First-principles data

transition-state theory on ωB97M-V//r2SCAN+rVV10 run on amorphous SiO₂ with 4.1 OH/nm², reaction [C2H2N3]* + Mo(CO)6 → [C2H2N3]Mo(CO)5* + CO at a full inhibitor layer of 1,2,4-triazole (bound by triazole + OH* → C2H2N3* + H2O; 3.4 per nm²), A = 1.45 nm², P = 10 Pa (remark: not checked against measurements; an unconfirmed saddle; one patch of a glass that a learned potential made; the slab has a lower form; with estimated vibrations) finished: log10 of the site-normalised net rate (s⁻¹) at 150 °C, parallel reactions not considered = -9.1, log10 of the site-normalised net rate (s⁻¹) at 250 °C, parallel reactions not considered = -7.3, log10 of the site-normalised net rate (s⁻¹) at 350 °C, parallel reactions not considered = -6.0